Task: estimate the r2SCAN+D3(BJ) result for Ta substituting for Zr (next to 6 Se) in Zr2TiS2Se4 (P3m1) (1 in 8).
Answer: a 3.641 Å, unit cell dimension c 18.04 Å, avg. dopant–NN distance (6 neighbors) 2.595 Å and per-atom volume change ΔV/V_0 -1.630 %

Q: What does N12 give for tin substituting for gallium (SnGa) (site 1 of 3) in Sr2Au3CuGa4 (C222) (1 of 12 replaced) (remark: doubtful: it includes the strain energy of another functional's geometry)?
A: The ΔE_sub is 0.0 eV.

Task: estimate the PET-MAD-S 1.6+D3(BJ) (machine-learned potential) result for In3PAs2 (I-4m2) (remark: without LO-TO splitting).
Answer: ω_max(Γ) 300 cm⁻¹

Q: What does PBEsol give for the L12 Ni3Al(311) surface (thickness t = 6.4 Å)?
A: The surface formation energy is 2.7 J/m².

Task: estimate the PBEsol result for F substituting for C (site 2 of 2) in Ta4AlC3 (P63/mmc) (16.7% F).
Answer: average DOS within approximately ±0.4 eV of the Fermi level 0.418 states/eV per atom

Q: What does optB86b-vdW give for TiTaNi2Al2Si2 (Pmm2)?
A: The average DOS within approximately ±0.4 eV of the Fermi level is 0.714 states/eV per atom.

Q: What does r2SCAN give for the Sr2NiCu3Si2(11-20) surface (P3m1) (thickness t = 8.1 Å)?
A: The average DOS within approximately ±0.2 eV of the Fermi level is 0.442 states/eV per atom.

Task: estimate the r2SCAN+SOC result for La2Zn2SiGe (C2/m).
Answer: average DOS within approximately ±0.4 eV of the Fermi level 0.554 states/eV per atom

Q: What does PBEsol give for the (100) surface of CaMnAsH (P4/nmm) (3.8 Å film)?
A: The magnetic moment per atom is 0.8 μ_B/atom.

Task: estimate the PBEsol result for the (11-20) surface of ScS (P63/mmc) (3.6 Å film).
Answer: average DOS within approximately ±0.4 eV of the Fermi level 0.638 states/eV per atom

Q: What does HSE06 give for CoIrCu4In6 (C2/m)?
A: The theoretical E_gap is 0.0 eV.

Task: estimate the HSE06 result for RhBi4 (P4/nbm) (remark: doubtful: it includes the strain energy of another functional's geometry).
Answer: formation enthalpy -0.2 eV/atom

Q: What does HSE06 give for the HgZn4S3Te2(11-20) surface (R3m) (thickness t = 8.1 Å)?
A: The ionisation energy is 6.1 eV.

Q: What does HLE17 give for a (001) surface slab of Ca2ScO3 (thickness ≈ 10 Å, indexed as {110} in the underlying cubic cell, Mg substituted for the outermost Ca)?
A: The average DOS within approximately ±0.2 eV of the Fermi level is 0.295 states/eV per atom.

Task: estimate the r2SCAN result for the In3GaAs4(11-20) surface (P3m1) (thickness t = 10.5 Å).
Answer: ionisation energy 5.2 eV

Task: estimate the HSE06 result for ScNiGa (Imma).
Answer: average DOS within approximately ±0.4 eV of the Fermi level 0.446 states/eV per atom

Task: estimate the r2SCAN result for the HgS(001) surface (Pmmn) (thickness t = 12.4 Å).
Answer: E_vac − E_F 5.4 eV

Task: estimate the HISS result for a 2D sheet of Nb2Sn3S7Se3 (Cm) (2L) (remark: doubtful: this k-mesh is coarse for a metal).
Answer: conduction band minimum below the vacuum level 5.5 eV

Task: estimate the r2SCAN+rVV10 result for lead substituting for germanium (PbGe) in chalcopyrite ZnGeAs2 (1 of 10 replaced).
Answer: ΔE_sub 0.7 eV

Q: What does PBEsol give for Ti substituting for Ta in K4Ta3BiO12 (Im-3m) (1 in 6)?
A: The ΔE_sub is 2.3 eV.

Q: What does PET-MAD-S 1.6 (machine-learned potential) give for tin substituting for indium (SnIn) in InAlBi2 (I-42d) (1 of 8 replaced)?
A: The ΔE_sub is 0.4 eV.

Q: What does HSE06 give for SrTcO3 (C2/m)?
A: The theoretical largest eigenvalue gap in the neighborhood of the Fermi level is 1.632 eV and the theoretical energy gap between occupied and unoccupied states is 1.632 eV.

Q: What does rVV10 give for NbSn2TeS3Se2 (Cm)?
A: The formation enthalpy is -0.5 eV/atom.

Q: What does mBEEF give for a 2D sheet of SnAs?
A: The ionisation energy is 5.8 eV.

Q: What does r2SCAN give for the VNi8(110) surface (I4/mmm) (thickness t = 10.4 Å)?
A: The surface formation energy is 2.4 J/m².

Q: What does PBEsol give for a neutral zirconium-on-niobium antisite (ZrNb) in Zr4NbN4 (I4/m) (36 atoms/cell)?
A: The average DOS within approximately ±0.4 eV of the Fermi level is 0.365 states/eV per atom.

Q: What does MS0 give for the ScHfTaO6(100) surface (P42nm) (thickness t = 9.6 Å)?
A: The theoretical E_gap is 4.1 eV.

Q: What does rVV10 give for IrSnS4 (P2/m) (remark: doubtful: the cells may differ in a second way, such as a distortion that only some of them made, so their differences needn't come from the stated change)?
A: The theoretical E_gap is 0.0 eV.

Task: estimate the PBEsol result for Ti3Mo2Pt (P4/mmm) (remark: without LO-TO splitting).
Answer: ω_max(Γ) 294 cm⁻¹

Q: What does TPSSh give for bromine substituting for iodine (BrI) in Rb2N3I (P4/mbm) (1 of 8 replaced)?
A: The theoretical largest eigenvalue gap in the neighborhood of the Fermi level is 4.881 eV and the theoretical energy gap between occupied and unoccupied states is 4.881 eV.

Task: estimate the optB88-vdW result for the BaMgAuGa2(010) surface (Imm2) (thickness t = 11.4 Å).
Answer: average DOS within approximately ±0.2 eV of the Fermi level 0.605 states/eV per atom

Task: estimate the HSE06 result for selenium substituting for phosphorus (SeP) (next to 4 Ga) in Ga4Al2P3As3 (P-4m2) (dopant: Se, 8.33%).
Answer: theoretical largest eigenvalue gap in the neighborhood of the Fermi level 1.807 eV and theoretical energy gap between occupied and unoccupied states 0.000 eV